Computed values

- V7Fe6 in R-3m: GGA-PBE magnetic moment 0.39 μB per atom
- orthorhombic silicon(IV) selenide in Ibam, -0.75% (001) biaxial strain: PBEsol+D3 (remark: doubtful: it relaxed to a cell whose proportions differ from the given one's by over 8%) hole effective mass (harmonic mean over directions) 0.954 m_e, elastic strain energy 0.414 meV atom⁻¹, direction-averaged in-plane stress σip (positive for tension) -0.364 GPa
- monoclinic ordered In0.25Al0.75As in Cm: GGA-PBEsol V/N 24.1 Å³/atom
- thortveitite-type cadmium pyrovanadate: PET-MAD-S 1.6 (machine-learned potential) bulk modulus K 94 GPa
- trigonal Sr3HfTi2O9 in P-3m1: mBJ hole effective mass (harmonic mean over directions) 1.374 m_e
- trigonal ordered HfS0.5Se0.5Te in P3m1, lattice fixed to that of Mo2SSeTe2: PBE+D3(BJ) average nearest-neighbor distance ⟨dNN⟩ 2.648 angstrom, average distance from the Hf site to its 6 nearest neighbors 2.709 angstrom
- monoclinic TiTaWVC2 in Pm: r²SCAN V/N 12.5 Å³/atom
- ordered PbS0.5Se0.5, two-dimensional (2D) nanosheet, uniaxial strain of +4% parallel to the shortest primitive vector, no Poisson relaxation: LDA calculated smallest direct gap 1.237 eV
- cubic tricobalt tetraoxide, +1.5% (001) biaxial strain: GGA-PBE (remark: doubtful) density ρ 6.151 g/cm³, average nearest-neighbor distance ⟨dNN⟩ 1.893 angstrom, distance from oxygen to the closest atom in its first coordination shell 1.879 angstrom, largest O–ligand distance in the first coordination shell 1.940 angstrom, out-of-plane strain normal to (001) -2.619 % [experiment: unstrained Co3O4 (Fd-3m): density = 6.07 g/cm³ (288 to 298 K)]
- monoclinic ordered CrHf0.5Ti0.5N2 in P2/m: WC (remark: doubtful: it includes the strain energy of another functional's geometry) enthalpy of formation -1.24 eV per atom
- cubic RhCuAl2 in Fm-3m: AM05 enthalpy of formation -0.63 eV per atom
- trigonal GaAlBAs3 in P3m1, -0.8% (0001) biaxial strain: HSE06@PBE calculated smallest direct gap 0.908 eV